{"formula": "adsorbate-free Mo(110)", "case": "band of the antisymmetric stretch of H bonded to Mo and Si (mixed with the symmetric stretch of H bonded to Mo and Si; the higher in wavenumber of 2 such; one mode per cell) at the reacting site before the step SiH2Cl* → SiH2* + Cl* (earlier: SiH2Cl2 dissociates at its bond to Cl), 1.1 nm² per periodic cell", "xc": "r2SCAN+rVV10", "relative weight of the specified vibration in the band [%]": 71}